DFT results

* Sc2VCo3 (#166): DFT-r2SCAN average Bader volume of Sc 10.6 Å^3, average Bader volume of V 12.3 Å^3, average Bader volume of Co 16.4 Å^3